Calculated properties

r2SCAN+rVV10 gives Ba2Au (space group C2/m, No. 12) an average Bader charge of Ba of 0.79 e and an average Bader charge of Au of -1.59 e.